First-principles data

SCAN run on BiPb2SbSe5 in Cm, No. 8 finished: mean atomic volume = 30.4 A^3/atom